Compound; Space group; Method; Average partial charge on cobalt by Bader partitioning [e]; Average partial charge on gallium by Bader partitioning [e]; Average partial charge on aluminum by Bader partitioning [e]
ordered CoGa0.2Al0.8; #123; r²SCAN; -1.67; 0.26; 2.02